Computed values

Task: estimate the PBE+D3 result for Sr5Al9 (#166).
Answer: electronic density of states near the Fermi level (within about 0.4 eV) 0.452 states/eV per atom

Q: What does DFT-PBEsol give for a neutral fluorine interstitial in MgHgSeTe (#160) (28-atom cell)?
A: The maximum atomic displacement in the host lattice is 0.518 Å.

Task: estimate the DFT-PBE result for molybdenum phosphide (#156).
Answer: a-axis length 3.242 Å and cell parameter along the c axis 3.195 Å

Task: estimate the DFT-r2SCAN result for the (100) surface of TaW (Cmmm) (8.1 Å film).
Answer: work function 3.96 eV

Q: What does DFT-PBEsol give for Al6AsP2Sb3 (P31m) (remark: doubtful: the gap is so narrow that the bands may be inverted)?
A: The directionally averaged hole effective mass (harmonic mean) is 0.255 m_e.

Q: What does DFT-PBEsol give for substitutional platinum on the palladium site in PdPb2 (#140) (25% Pt)?
A: The electronic density of states near the Fermi level (within about 0.4 eV) is 0.459 states/eV per atom.

Task: estimate the SCAN result for Cs2CuF6 (#225) (remark: doubtful).
Answer: electronic density of states near the Fermi level (within about 0.4 eV) 0.314 states/eV per atom and spin polarization near EF 97.78 %

Task: estimate the PBE+D3(BJ) result for a neutral vacancy on the sulfur sublattice (site 1 of 5) in W4S5Se3 (#156) (36-atom cell, from the pure elements).
Answer: E_f 3.58 eV

Q: What does DFT-PBE give for delta′-dititanium nitride (#141)?
A: The electronic density of states near the Fermi level (within about 0.4 eV) is 0.472 states/eV per atom.

Q: What does HSE03 give for a sheet of ZrSn2Se3S3?
A: The theoretical energy gap is 1.05 eV.

Q: What does MACE-MPA-0+D3(BJ) (machine-learned potential) give for the (010) surface of BiSb3SeTe5 (Cm) (4.3 Å film)?
A: The surface energy is 0.43 J/m².

Q: What does DFT-PBE give for double perovskite Ba2LiReO6 (Fm-3m)?
A: The CBM effective mass is 1.01 m_e.

Q: What does DFT-PBEsol give for the (010) face of SnHfS3 (#62) (5.5 Å film)?
A: The E_vac − E_CBM is 4.25 eV.

Task: estimate the DFT-PBE result for ZnHgTe2 (#160).
Answer: V/N 33.0 Å^3/atom

Task: estimate the DFT-PBE result for the (001) face of copper disulfide (#205) (11.5 Å film).
Answer: theoretical energy gap 0.00 eV
Measurements on bulk CuS2 (pyrite, Pa-3) find a band gap of 0 eV (a metal, no gap).

Q: What does HSE06@PBE give for Pb2AlTaO6 (#123)?
A: The theoretical energy gap is 2.93 eV.